When the reaction Si(nBu)(OH)3 → C4H11O3Si* + H* (by O-H scission, opening one of the surface's Si-N bonds; Si(nBu)(OH)3 = butyltrihydroxysilane) on amorphous Si3N4 with 4.3 NH2 and 4.3 NH per 100 Å² of surface (1.16 nm² surface unit cell) is calculated with ωB97M-V//r²SCAN+rVV10 (remark: not checked against measurements; its edge-sharing tetrahedra may be unusually reactive; one patch of a glass that a learned potential made; the slab has a lower form), the reaction energy from the separated reactants to the adsorbed products, with the surface annealed is -2.06 eV.
When the reaction SiH4* + Cl* → SiH3* + HCl* on Si-terminated ZrSi2(021) (axes c < a < b) is calculated with rev-vdW-DF2 (remark: not checked against measurements), the energy of reaction with all species adsorbed separately is 0.65 eV.